Compound, Space group, Case, Theory, Remark, Result
AsSc₂Se(11-20) slab, "R-3m, #166", slab thickness = 9.5 Å, r²SCAN+SOC, -, average DOS within approximately ±0.2 eV of the Fermi level 0.487 states/eV per atom
AlSiY(110) slab, "I4₁md, #109", slab thickness = 7.2 Å, HSEsol, -, average DOS within approximately ±0.2 eV of the Fermi level 0.365 states/eV per atom
Ag₂GaInY₄(11-20) slab, "R-3m, #166", slab thickness = 12.8 Å, BEEF-vdW, -, average DOS within approximately ±0.2 eV of the Fermi level 0.878 states/eV per atom
SSbSc₂(11-20) slab, "R3m, #160", slab thickness = 7.4 Å, mBEEF, -, average DOS within approximately ±0.2 eV of the Fermi level 0.326 states/eV per atom
Ag₅InSr, -, "(100) slab, thickness ≈ 7 Å", GGA-PBEsol, -, average DOS within approximately ±0.2 eV of the Fermi level 0.363 states/eV per atom
Au₅GeZn₄, "P4/mmm, #123", -, HSE12s, -, average DOS within approximately ±0.2 eV of the Fermi level 0.204 states/eV per atom
ordered MnAs₀.₅Sb₀.₅(11-20) slab, "P-6m2, #187", slab thickness = 3.7 Å, HSE, -, average DOS within approximately ±0.2 eV of the Fermi level 0.285 states/eV per atom; max. atomic spin moment ms 4.265 μ_B
triiron silicide (Fe₃Si), "P6₃/mmc, #194", "(0001) surface, slab thickness = 6.1 Å", vdW-DF-C09, -, average DOS within approximately ±0.2 eV of the Fermi level 1.006 states/eV per atom; spin polarization P close to the Fermi level -4.66 %; max. atomic spin moment ms 1.927 μ_B
Hf₄N₄Nb(001) slab, "I4/m, #87", slab thickness = 6.8 Å, r²SCAN, -, average DOS within approximately ±0.2 eV of the Fermi level 0.427 states/eV per atom
ordered Ba₀.₅Sr₀.₅, -, "(001) slab, thickness ≈ 10 Å", PBEsol+SOC, -, average DOS within approximately ±0.2 eV of the Fermi level 1.463 states/eV per atom
Ba₈Pd₂Pt₃(110) slab, "C2/m, #12", slab thickness = 15.3 Å, GGA-PBEsol, -, average DOS within approximately ±0.2 eV of the Fermi level 0.528 states/eV per atom
As₂CaGe₂, "R-3m, #166", -, LDA, -, average DOS within approximately ±0.2 eV of the Fermi level 0.066 states/eV per atom
As₂CuLu(100) slab, "P4/nmm, #129", slab thickness = 3.8 Å, GGA-PBEsol, doubtful, average DOS within approximately ±0.2 eV of the Fermi level 0.212 states/eV per atom
MgRhRuZr(110) slab, "F-43m, #216", slab thickness = 4.5 Å, r²SCAN, -, average DOS within approximately ±0.2 eV of the Fermi level 0.995 states/eV per atom
Pt4Pd3, Immm, -, BEEF-vdW, -, average DOS within approximately ±0.2 eV of the Fermi level 1.958 states/eV per atom
NbIr3, P63/mmc, "(0001) surface, 8.9 Å film", r²SCAN+SOC, -, average DOS within approximately ±0.2 eV of the Fermi level 0.764 states/eV per atom